a mean-field microkinetic model on r²SCAN+rVV10//rev-vdW-DF2 (worse than guessing on published processes) run on thermal ABC-type ALD of NiAl (A = Ni(CH2CHCH2)2, B = AlCl3, C = H2) on Al/Ni-terminated NiAl(110), doses: 10 Pa for 2 s then 100 Pa for 10 s then 100 Pa for 10 s, with 5 s purges (remark: this model missed its lab check; growth from the precursor alone may be false; the model has no sink for the precursor's carbon, so any that stays limits growth; self-limited growth, off the film's composition) finished: net Al growth per cycle (300 °C) = 1.1 atoms/nm², net Ni growth per cycle (300 °C) = 1.8 atoms/nm², net Al growth per cycle (400 °C) = 0.50 atoms/nm², net Ni growth per cycle (400 °C) = 1.5 atoms/nm²